Simulation summary

Mn2Au intermetallic in Cmcm by PET-OMat-S (machine-learned potential) (remark: doubtful: it relaxed to a cell whose proportions differ from the given one's by over 8%) -> E_f 0.14 eV atom⁻¹
SiGe7 in I-42m by PBE -> E_f 0.01 eV atom⁻¹
ordered GeSe0.75Te0.25 in P4mm by r2SCAN (remark: doubtful: it includes the strain energy of another functional's geometry) -> E_f -0.11 eV atom⁻¹
bismuth antimonide BiSb in F-43m by PBEsol -> E_f 0.32 eV atom⁻¹
GaSb3Se3Te3 in Cm by PBE+D3(BJ) -> E_f -0.14 eV atom⁻¹
SnGeSiS6 in Cc by RPBE (remark: doubtful: it includes the strain energy of another functional's geometry) -> E_f -0.33 eV atom⁻¹
niobium chromium boride Nb2CrB2 in P4/mbm by PBE -> E_f -0.66 eV atom⁻¹
platinum palladium cobalt silicide PtPdCo2Si4 in Pm by PBEsol (remark: doubtful: it includes the strain energy of another functional's geometry) -> E_f -0.59 eV atom⁻¹
Ge9Si5 in R3m by MACE-MPA-0 (machine-learned potential) -> E_f 0.02 eV atom⁻¹
hafnium niobium nitride HfNbN2 in P4/mmm by PBEsol -> E_f -1.60 eV atom⁻¹
TaReTe4 in P-6m2 by rev-vdW-DF2 -> E_f -0.07 eV atom⁻¹
TiSi3O8 in Cmmm by PBE (remark: doubtful: it includes the strain energy of another functional's geometry) -> E_f -2.58 eV atom⁻¹
CdSiN2 in P-6m2 by PET-OMAD-S (machine-learned potential) (remark: doubtful: it includes the strain energy of another functional's geometry) -> E_f 0.92 eV atom⁻¹
ordered Sc0.5In0.5N in P3m1 by PBEsol -> E_f -0.87 eV atom⁻¹
Sn2Ge3C3 in P3m1 by r2SCAN -> E_f 0.68 eV atom⁻¹
copper gallium sulfide CuGaS2 in R-3m by SevenNet-l3i5 (machine-learned potential) -> E_f -0.31 eV atom⁻¹